Formula, Space group, Case, Functional, Remark, Result
polar o-phase of HfO2 (Pca2₁), -, "(111)-oriented layer strained biaxially by +3%, whole-crystal polarization flip where former spacer layers turn polar and former polar layers turn into spacers", GGA-PBEsol, the same calculation in r2SCAN+rVV10 missed its lab check; real films switch at far lower fields, forward intrinsic coercive field (maximum-slope estimate from the switching path) 11.6 MV/cm; backward intrinsic coercive field (maximum-slope estimate from the switching path) 11.1 MV/cm
Ru(0001) with 1 ML of H in fcc hollow sites, -, "reaction HfCp(NMe2)3 → Hf(NMe2)3* + C5H5* (HfCp(NMe2)3 = (cyclopentadienyl)tris(dimethylamido)hafnium), 1.01 nm² surface unit cell", r²SCAN+rVV10, "this method missed its lab check on barriers; a lower, reacted state exists; crowded by its periodic images", activation energy from the adsorbed state 1.89 eV
cubic Al3Sc, No. 221, carbon interstitial defect (C_i), RPBE + defect scattering theory, not checked against measurements, dilute-limit defect resistivity per at.% 14.5 μΩ cm per at.%
gaseous SnCl3(NHMe), -, name: trichloro(methylamido)tin, PBE0-D3(BJ)//ωB97X-D3(BJ), not checked against measurements, first vertical ionization energy 9.56 eV; VEA 0.67 eV; electron affinity (adiabatic) 2.05 eV; vertical detachment energy of the anion 3.44 eV
single Mo adatom at a close-packed step of Rh(100), -, -, transition-state theory on r²SCAN+rVV10 with PBEsol's prefactor, this method missed its lab check on barriers; the program warned about an electronic state; the slab's magnetism may be an artefact, "k_hop,down per path (T = 25 °C) 4.8e-18 s⁻¹; k_hop,down per path (T = 100 °C) 4.6e-12 s⁻¹; k_hop,down per path (T = 250 °C) 3.1e-05 s⁻¹; k_hop,down per path (T = 400 °C) 0.19 s⁻¹"
the aqueous oxidation of the Si-Ge bond of SiH2(GeH3)-GeH3 (a cluster model of SiGe) by ClO⁻, -, "3 further explicit waters, etchant at 1 mol/L, an alternative to the lowest path found, one-step oxidation", r²SCAN-D4/SMD//B3LYP-D4, this method missed its lab check; ωB97M-V's barriers for Ge and SiGe are far above those from measured etch rates, Gibbs free energy barrier at 25 °C (largest rise from the reactants or any preceding minimum) 36.5 kJ mol⁻¹
gas-phase dissociative electron attachment e⁻ + In(tBu)2 → In(tBu) + tBu⁻, -, -, ωB97M-V//ωB97X-D3(BJ), not checked against measurements, thermochemical reaction threshold ΔE(0 K) 0.86 eV
reaction Ir(cyclo[CH2CHCHCHCHCH])(EtCp)* → Ir(EtCp)* + cyclo[CH2CHCHCHCHCH]* on Ir(211), -, -, RPBE//rev-vdW-DF2, "close to its periodic image, so may depend on the cell's size; an earlier saddle may be higher", activation energy from the adsorbed reactant 0.08 eV
amorphous In-Ga-Zn-O (In:Ga:Zn = 5:1:3), -, "O atom (bonded to 2 In and 2 Zn; to 3 In and 2 Zn without the defect; 2.62 Å from the defect) at an O vacancy holding two H (charge +2; as one H on metal and a hydroxyl; the missing O was bonded to 3 In and 1 Zn; nearest metals In at 2.0 Å, In at 2.5 Å, In at 2.6 Å, Zn at 2.6 Å and In at 3.6 Å)", r²SCAN, such values missed their lab check; a learned potential made the glass, oxygen-17 quadrupolar coupling C_Q -2.08 MHz; EFG asymmetry parameter η 0.51
InGaZnO4 in a low-density amorphous state at 4.75 g/cm³, -, "O atom (neighbours Ga at 1.77 Å (which has 4 O), Ga at 1.79 Å (4 O); 2.46 Å from the defect) at an O vacancy (charge 0; the missing O was bonded to 1 In, 2 Ga and 1 Zn; nearest metals Ga at 1.6 Å, In at 2.1 Å, Ga at 2.2 Å, Zn at 2.5 Å and Ga at 2.9 Å)", HSE06 on r²SCAN geometries, such values missed their lab check; a learned potential made the glass, oxygen-17 quadrupolar coupling C_Q -5.90 MHz; EFG asymmetry parameter η 0.40
"SiH2Cl2 on GaN(0001), top Ga atoms three-quarters OH-terminated and one-quarter H2O-terminated", -, "non-dissociative adsorption, θ = 0.95 nm⁻²", rev-vdW-DF2//r²SCAN+rVV10, "not checked against measurements; the slab has an unscreened polarization field; the surface is metastable, as it has a lower form; at best metastable, as a reacted form is lower in r2SCAN+rVV10; a bond of the surface opens", ΔE_ads (negative means binding) -0.47 eV
pristine NiAl (110) facet, -, "surface Ni atom (bonded to 6 Al and 4 Ni, and to C of the adsorbate; level with the adsorbate-free surface's top heavy atom) beside reacted CO2 (split into O (on Al and Ni) and CO (on Ni)), coverage = 1.08/nm2", RPBE ΔSCF on r²SCAN+rVV10 geometries, "its lab check passed, but had no case like this; other products may be lower", "Ni 2p3/2 core-level binding energy (CLBE, Fermi-level reference, aligned to one measured peak) 853.66 eV; ΔEB(Ni 2p3/2) relative to the substrate line 0.79 eV"
a-In-Ga-O (cation ratio In:Ga = 1:5), -, "In atom (neighbours O at 2.10, 2.13, 2.14, 2.24 and 2.58 Å; nearest metal Ga at 3.12 Å; 3.55 Å from the defect) with the most spin in its sphere at an O vacancy holding one H (charge 0; as H on metal; the missing O was bonded to 3 Ga; nearest metals Ga at 1.7 Å, Ga at 1.8 Å, Ga at 2.2 Å, Ga at 3.4 Å and Ga at 3.5 Å)", r²SCAN, a learned potential made the glass; it may ionize in a larger cell; this form is never the stable one in HSE06, spin-up minus spin-down s-electron count in the atomic PAW sphere 0.107 electrons; np↑ − np↓ within the atomic PAW sphere 0.050 electrons; atomic d spin population ρd within the PAW radius 0.006 electrons
8-formula-unit perovskite SrTiO3 cell containing 1 Ga in place of Ti and 1 H on interstitial sites, -, "lowest-energy configuration found, zero stress, space group Pm, pseudocubic axes a ≤ b ≤ c, single-domain response at 0 K and constant strain", LDA, "the same calculation in r2SCAN+rVV10 missed its lab check; functionals disagree on whether it's polar; the cell is polar, so this may be a frozen ferroelectric's response; omits the quantum motion that keeps real SrTiO3 non-polar", "c-axis relative permittivity between −1 and +1 MV/cm 140; field-induced polarization at 1 MV/cm along the c axis 12.28 μC/cm2; Wst (1 MV/cm, E ∥ c) 4.62 J/cm³"
a-Ga-Zn-O (cation ratio Ga:Zn = 1:5), -, "O atom (neighbours Ga at 1.83 Å (which has 3 O), Ga at 1.91 Å (4 O), Zn at 2.09 Å (5 O); 2.64 Å from the defect) at an O vacancy (charge +1; the missing O was bonded to 1 Ga and 2 Zn; nearest metals Ga at 1.8 Å, Zn at 1.8 Å, Zn at 1.8 Å, Zn at 3.1 Å and Zn at 3.4 Å)", HSE06 on r²SCAN geometries, a learned potential made the glass; this form is never the stable one in HSE06, spin-up minus spin-down s-electron count in the atomic PAW sphere 0.007 electrons; np↑ − np↓ within the atomic PAW sphere 0.061 electrons
cubic GaP, No. 216, "Si_Ga at the (110) APB, after a lateral shift from the ideal structure, charge state +1", r²SCAN (VASP), not checked against measurements; the reference site may not be converged, "ΔE_seg (site adjacent to the fault plane, nearest position, negative = segregation favored) -0.136 eV"